Simulation summary

GaAuLa in Imm2, no. 44
functional: HSE06
calculated E_gap: 0.0 eV

PtNiGe2Si2 in R-3m, -1.2% uniaxial strain along [0001]
functional: r2SCAN
calculated E_gap: 0.0 eV

NbLaCa₂O₆ in R3, no. 146, (0001)-plane biaxial strain: +2%
functional: HSE06
calculated E_gap: 5.3 eV

MgPbSn2Te4 in P2/m
functional: evGW0@r2SCAN
calculated E_gap: 0.3 eV

AgTaO3 in C2/m, +1.6% biaxial strain in the (010) plane
functional: TASK
calculated E_gap: 2.7 eV

ZrWTe₄ in R3m, no. 160
functional: rVV10
calculated E_gap: 0.0 eV

Ag₂CaSiS₄ in I222, no. 23
functional: r2SCAN+D3(BJ)
calculated E_gap: 0.9 eV

Au4In7Sn in P-43m
functional: AM05
calculated E_gap: 0.0 eV

Zr4PdAg3 in P4/mmm
functional: HSE12s
calculated E_gap: 0.0 eV

SnPbSeS in C2/m, no. 12
functional: PBE0-1/3
calculated E_gap: 1.0 eV

Zn₄VTi in F4̄3m, no. 216
functional: HSE06
remark: not the ground state
calculated E_gap: 0.0 eV

ordered Sr₀.₅Ca₀.₅BiO₃ in R3, no. 146
functional: DSH
calculated E_gap: 4.3 eV

Al₅CoLa in P4/mmm, no. 123, external pressure of 3 GPa
functional: r2SCAN+rVV10
calculated E_gap: 0.0 eV

Cd₃Ca₂Se₄Te in Cm, no. 8
functional: GW (G0W0@r2SCAN)
calculated E_gap: 1.5 eV

VNbGaCrO₈ in Cm, no. 8
functional: PBEsol+DMFT
calculated E_gap: 2.3 eV

InKGe in P6̄m2, no. 187
functional: PBEsol+D3(BJ)
calculated E_gap: 0.0 eV